First-principles data

DFT-r2SCAN run on low-density non-crystalline InGaZnO4 (mass density 4.75 g/cm³), In atom (with a share of the trapped electrons; neighbours O at 2.08, 2.19 and 2.24 Å; nearest metal Zn at 2.59 Å; 1.79 Å from the defect) at an O vacancy (charge 0; the missing O was bonded to 2 In and 1 Zn; nearest metals In at 1.8 Å, Zn at 2.2 Å, In at 2.5 Å, Ga at 3.3 Å and In at 3.6 Å) (remark: such values missed their lab check, which had only other elements; a learned potential made the glass; includes a lasting rearrangement of the glass) finished: quadrupole coupling C_Q of ¹¹⁵In = -337 MHz, field-gradient asymmetry η = 0.66